When Zr incorporated on the vanadium sublattice in BaMgAg2V2O8 in P-3 (dopant: Zr, 16.7%) is calculated with WC, the cell spin magnetic moment is 1 Bohr magnetons and the largest atomic spin magnetic moment is 0.193 Bohr magnetons. When a neutral vacancy on the N sublattice (site 1 of 2) in Ga6N2P3As in P3m1 (36-atom simulation cell) is calculated with PBEsol+D3(BJ) (remark: doubtful), the cell spin magnetic moment is 0.349 Bohr magnetons and the largest atomic spin magnetic moment is 0.031 Bohr magnetons. When Hg incorporated on the Na sublattice in NaAg3HfS4 in P-43m (1 in every 4 substituted) is calculated with r²SCAN+rVV10, the cell spin magnetic moment is 1 Bohr magnetons and the largest atomic spin magnetic moment is 0.350 Bohr magnetons. We ran r2SCAN meta-GGA on a neutral F interstitial in RuAgBi2O6 in R3 (30-atom simulation cell) and found that its cell spin magnetic moment is 8 Bohr magnetons and its largest atomic spin magnetic moment is 1.603 Bohr magnetons. We ran CAM-B3LYP on a neutral vacancy on the Rb sublattice in Cs3RbHg2Sn2 in Pm (32-atom simulation cell) and found that its cell spin magnetic moment is 1 Bohr magnetons and its largest atomic spin magnetic moment is 0.219 Bohr magnetons. When vanadium incorporated on the Ge sublattice in magnesium germanium arsenide in I-42d (1 in every 8 substituted) is calculated with mTASK, the cell spin magnetic moment is 1 Bohr magnetons and the largest atomic spin magnetic moment is 1.712 Bohr magnetons. When a neutral vacancy on the Ag sublattice in a sheet of Ag2HfCl6 (36-atom simulation cell) is calculated with DFT (PBEsol), the cell spin magnetic moment is 0.994 Bohr magnetons and the largest atomic spin magnetic moment is 0.093 Bohr magnetons. We ran SOGGA on As incorporated on the S sublattice in Rb2Cu2STe in Amm2 (1 in every 6 substituted) and found that its cell spin magnetic moment is 0.999 Bohr magnetons and its largest atomic spin magnetic moment is 0.244 Bohr magnetons. We ran DFT (PBEsol) on Mg7BiTe8 in P-4m2 (large pair separation) (remark: doubtful: the moment doesn't fit the electron count, so bands are partly filled on this k-mesh) and found that its cell spin magnetic moment is 1.75 Bohr magnetons and its largest atomic spin magnetic moment is 0.282 Bohr magnetons. When Zn substituting for V in scheelite-type YVO4 in I41/a (1 in 4) is calculated with r2SCAN meta-GGA, the cell spin magnetic moment is 3 Bohr magnetons and the largest atomic spin magnetic moment is 0.735 Bohr magnetons. We ran PBEsol+D3(BJ) on a neutral Ba vacancy in Ba2AgO6I in R-3 (40-atom cell) (remark: doubtful: the moment doesn't fit the electron count, so bands are partly filled on this k-mesh) and found that its cell spin magnetic moment is 0.741 Bohr magnetons and its largest atomic spin magnetic moment is 0.069 Bohr magnetons. When neutral S on the Ga site (site 1 of 2) in In2GaSe2S in P3m1 (36-atom simulation cell) is calculated with MS-B86bl, the cell spin magnetic moment is 1 Bohr magnetons and the largest atomic spin magnetic moment is 0.249 Bohr magnetons.